DFT results

Crystal; System; Theory; Remark; Shortest distance across the site, C-C (charge state -2) [Å]
regular carbon-carbon bond close to the polar-face 4H-SiC/SiO2 interface in model 4; 1.1 Å into the 4H-SiC from interface 1, the Si face, (0001), of 4H-SiC against SiO2, at a site bonded to 1 C + 3 Si; HSE06; one site in one model; 3.04